Q: What does DFT (r2SCAN) give for LaZn2GaGe (Imm2, orthorhombic)?
A: The volume is 20 Å³ per atom.

Task: estimate the HSE12 result for Fe_Co (site 1 of 2) in tavorite LiCoSO4F (1 in 4).
Answer: calculated gap between filled and empty levels 4.473 eV, net spin moment of the cell 13 μB and largest spin moment on one atom 3.606 μB

Q: What does DFT (r2SCAN) give for MgAg2SnSe4 (I-42m)?
A: The formation energy is -0.6 eV per atom.

Q: What does r2SCAN+SOC give for Pt2Al(100) (Pnma, orthorhombic) (8.1 Å film)?
A: The work function is 4.7 eV.